Computed values

* Si0.5Ge0.5(100), with OH on each dimer's Si and H on its Ge, on alternate sides of the row, after replacing 3.3 OH per nm² by Cl, reaction OH(surface) + 1/2 Cl2(g) → Cl(surface) + 1/2 O2(g) + 1/2 H2(g), surface area of 1.23 nm² per cell: r2SCAN+rVV10 (remark: this method missed its lab check on metals; one random arrangement of the alloy) mean reaction energy (from zero up to this coverage) 1.30 eV
* w-GaN:B with B at 4.17% of cation sites, (0001) thin film, +3% epitaxial strain, one Ga46B2N48 SQS supercell, lowest unconstrained path found for ferroelectric switching of 48 f.u.: HSE06 on r2SCAN+rVV10 geometries calculated band gap (at the transition state) 2.87 eV
* the aqueous reaction HOCl + SiH(OSiH3)3 → HCl + Si(OH)(OSiH3)3, undissociated molecules at 1 mol/L in pure water, no explicit solvent: r2SCAN-D4/SMD//B3LYP-D4 (remark: checked against only a few measurements) Gibbs energy of reaction at 25 °C -359.6 kJ/mol
* perovskite SrZrO3 with 4 Sr replaced by Ba in a supercell of 8 formula units, one quasi-random cell, stress-free, space group Pmm2, pseudocubic axes a ≤ b ≤ c, single domain at 0 K and fixed strain: GGA-PBEsol (remark: the same calculation in r2SCAN+rVV10 missed its lab check; a very soft mode makes the permittivity uncertain along one axis) mean static permittivity 57.3, static permittivity along a 71.8, static permittivity along b 51.9, static permittivity along c 48.1
* the aqueous cleavage of the Ge-Si bond of Ge(GeH3)2(OH)-SiH3 (a cluster model of SiGe) by F⁻, 3 further explicit waters, etchant at 1 mol/L, direct path with no adduct: PBE0-D3(BJ)/SMD//B3LYP-D4 (remark: this method missed its lab check) Gibbs energy of the reactant complex relative to the separated reactants (25 °C) 24.1 kJ/mol, Gibbs energy of the intermediate relative to the separated reactants (with the bond broken and a new group on the center, 25 °C) 136.3 kJ/mol, Gibbs energy of the second transition state relative to the separated reactants (H transfer, 25 °C) 139.0 kJ/mol, Gibbs energy of the product complex relative to the separated reactants (25 °C) 53.6 kJ/mol
* gaseous TeF6, name: tellurium hexafluoride: ωB97M-V without VV10//ωB97X-D3(BJ) dipole moment 0.00 D
* Cu adatom (single) on Cu(111), top layer Cu_3Ru in composition: transition-state theory on PBEsol (remark: not checked against measurements; the added element's arrangement is assumed) rate per path of hopping in the easiest direction (25 °C) 1.1e+10 s⁻¹, rate per path of hopping in the easiest direction (100 °C) 3.3e+10 s⁻¹, rate per path of hopping in the easiest direction (250 °C) 1.1e+11 s⁻¹
* amorphous HfO2 film surface with an areal OH density of 6.7/nm², reaction [C5H13O2Si]* + HfCp(NMe2)3 → NMe2* + [C5H13O2Si]Hf(C5H5)(NMe2)2* (HfCp(NMe2)3 = (cyclopentadienyl)tris(dimethylamido)hafnium) at a full inhibitor layer of trimethoxy(propyl)silane (bound by Si(nPr)(OMe)3 + H* → SiC5H13O2* + CH4O; 2.5 per nm²), A = 1.19 nm² per cell: ωB97M-V//r2SCAN+rVV10 (remark: not checked against measurements; from a constrained structure, not a true saddle; one patch of a glass that a learned potential made) transition-state energy (relative to the separated reactants) 1.98 eV, activation barrier (from the adsorbed state) 2.81 eV